Calculated properties

With PBEsol, we obtain for a (110) slab of zircon-type CeSiO4 (9.9 Å slab) a CBM depth below vacuum of 5.83 eV. Calculations on a neutral H vacancy (site 1 of 3) in NpH3 (space group P-3m1) (48-atom cell) with r²SCAN yield a D(E) averaged from about 0.4 eV below to about 0.4 eV above E_F of 0.326 states/eV per atom, a total spin magnetic moment of the cell of 0.001 Bohr magnetons and a largest local spin magnetic moment μ_spin of 3.758 Bohr magnetons.